Simulation summary

| Compound | Symmetry | System | Theory | Remark | Result |
|---|---|---|---|---|---|
| ordered Hf0.125Zr0.875 | Immm | biaxial ε_∥ = +1.2%, (100) plane | r2SCAN | - | volume 24 Å³/atom |
| ordered TaMo0.75W0.25 | P4/mmm | lattice parameters set to Ta4Nb3W values | r2SCAN | - | mean distance to the nearest neighbour 2.843 Å; mean distance from the Mo site to its 8 nearest neighbours 2.844 Å |
| LaLi3Al2 | P6/mmm | ε_[11-20] = +0.5%, uniaxial | revTPSS | doubtful: the cells may differ in a second way, such as a distortion that only some of them made, so their differences needn't come from the stated change | density of states within about 0.2 eV of the Fermi level 0.690 states/eV per atom |
| CdZn3Te4 | I-42m | - | DD-RSH-CAM | - | calculated smallest direct gap 2.240 eV |
| Mg4IrPdIn2 | P-6m2 | - | optB88-vdW | - | density of states within about 0.2 eV of the Fermi level 0.504 states/eV per atom |
| CuCr5Se8 | F-43m | - | PBEsol | - | energy of formation -0.4 eV/atom |
| NaScO2 | P63/mmc | - | HSE06 | - | calculated band gap 5.8 eV |
| MnNb2S4Se2 | P3m1 | spins alternating (0001) planes | HSE06 | - | calculated band gap 0.0 eV |
| RbNaMnH6 | F-43m | on the lattice of KNaMnH6 | rSCAN | - | largest spin moment on one atom 3.046 μB |
| Li2HgSnSSe3 | Cm | - | optB88-vdW | - | hole mass (harmonic mean over directions) 0.379 m_e |
| PtNi2Al3 | P4/mmm | - | PBEsol+DMFT | - | largest lasting moment of a d shell in the paramagnet 0.031 μB; largest instantaneous moment of a d shell 0.930 μB; mass enhancement of the quasiparticles 1.099 |
| Hf4Co2Cu | R-3m | - | HSE06 | - | density of states within about 0.2 eV of the Fermi level 0.535 states/eV per atom |